With PBEsol, we obtain for cesium vanadium chloride (CsVCl<sub>6</sub>) [C2/m] an energy difference ΔE with respect to the R-3m phase of -1.07 meV/atom. With optB88-vdW, we obtain for intermetallic SrAg<sub>3</sub> [Pnma] (remark: doubtful: it includes the strain energy of another functional's geometry) an energy difference ΔE with respect to the R-3m phase of -35.55 meV/atom. With RPA@r2SCAN, we obtain for cobalt chloride [Fm-3m] (remark: not the ground state) an energy difference ΔE with respect to the R-3m phase of 368.5 meV/atom. Calculations on magnesium germanide (MgGe<sub>2</sub>) [P6/mmm] with RPA@r2SCAN (remark: doubtful: it includes the strain energy of another functional's geometry) yield an energy difference ΔE with respect to the R-3m phase of 206.4 meV/atom. With WC, we obtain for intermetallic Pt<sub>3</sub>Ag<sub>5</sub> [Cmmm] (remark: doubtful: it includes the strain energy of another functional's geometry) an energy difference ΔE with respect to the R-3m phase of 50.25 meV/atom. Calculations on vanadium monoxide [F-43m] with r2SCAN (remark: not the ground state; doubtful) yield an energy difference ΔE with respect to the R-3m phase of -123.5 meV/atom. With PBEsol+D3(BJ), we obtain for sodium oxide [P-3m1] (remark: doubtful: it includes the strain energy of another functional's geometry) an energy difference ΔE with respect to the R-3m phase of 83.58 meV/atom. With RPA@r2SCAN, we obtain for Au2Cu3 [C2/m] an energy difference ΔE with respect to the R-3m phase of -88.15 meV/atom. With LAK, we obtain for CuPt-ordered GaInSb<sub>2</sub> [R3m] an energy difference ΔE with respect to the R-3m phase of -366.9 meV/atom. With OFR2, we obtain for intermetallic BaRh<sub>2</sub>Sn [Pmmn] (remark: doubtful: it includes the strain energy of another functional's geometry) an energy difference ΔE with respect to the R-3m phase of 24.39 meV/atom. Calculations on zinc selenide [P6<sub>3</sub>/mmc] with RPA@r2SCAN yield an energy difference ΔE with respect to the R-3m phase of 156.4 meV/atom. With LDA (VWN), we obtain for pyrite-type manganese ditelluride [Pa-3] (remark: doubtful: it includes the strain energy of another functional's geometry) an energy difference ΔE with respect to the R-3m phase of 244.8 meV/atom. With PET-OMat-S (machine-learned potential), we obtain for selenium disulfide [P-3m1] (remark: doubtful: it includes the strain energy of another functional's geometry) an energy difference ΔE with respect to the R-3m phase of 4.99 meV/atom. Calculations on tin antimonide (SnSb<sub>3</sub>) [Pmm2] with SevenNet-0 (machine-learned potential) yield an energy difference ΔE with respect to the R-3m phase of 7.27 meV/atom. Calculations on 1T-nickel ditelluride [P-3m1] with PET-OMat-S (machine-learned potential) (remark: doubtful: it includes the strain energy of another functional's geometry) yield an energy difference ΔE with respect to the R-3m phase of -40.81 meV/atom. Calculations on magnesium hafnium nitride (MgHf<sub>2</sub>N) [R-3m] (starting from the C2/m structure) with MACE-MPA-0 (machine-learned potential) yield an energy difference ΔE with respect to the R-3m phase of 0.00 meV/atom. Calculations on palladium(II) selenide [P6<sub>3</sub>mc] with RPA@r2SCAN yield an energy difference ΔE with respect to the R-3m phase of 180.2 meV/atom. Calculations on 2H-tantalum disulfide with TM (remark: doubtful: it includes the strain energy of another functional's geometry) yield an energy difference ΔE with respect to the R-3m phase of -35.16 meV/atom. With PET-OMAD-S (machine-learned potential), we obtain for sodium bismuth sulfide [R-3m] (starting from the P-3m1 structure) an energy difference ΔE with respect to the R-3m phase of 0.00 meV/atom. With PBEsol+D3(BJ), we obtain for AuBa₂N [R3m] (remark: doubtful: it includes the strain energy of another functional's geometry) an energy difference ΔE with respect to the R-3m phase of -1.31 meV/atom. Calculations on MgCdCl2 [C2/m] with HISS (remark: doubtful: it includes the strain energy of another functional's geometry) yield an energy difference ΔE with respect to the R-3m phase of 1.45 meV/atom. Calculations on face-centered cubic hafnium with LAK (remark: doubtful: it includes the strain energy of another functional's geometry) yield an energy difference ΔE with respect to the R-3m phase of 63.52 meV/atom. Calculations on zirconium ditelluride [P6<sub>3</sub>/mmc] with LDA (remark: doubtful: it includes the strain energy of another functional's geometry) yield an energy difference ΔE with respect to the R-3m phase of 91.14 meV/atom. Calculations on titanium diselenide [Pnma] with LDA (remark: doubtful: it includes the strain energy of another functional's geometry) yield an energy difference ΔE with respect to the R-3m phase of 56.58 meV/atom. Calculations on AgBiTe2 [R-3m] (started as P-3m1) with RPA@r2SCAN yield an energy difference ΔE with respect to the R-3m phase of -1.51 meV/atom.